Simulation summary

Q: What does DFT (PBEsol) give for Lu4P3Sb [Cmmm]?
A: The enthalpy of formation is -1.4 eV per atom.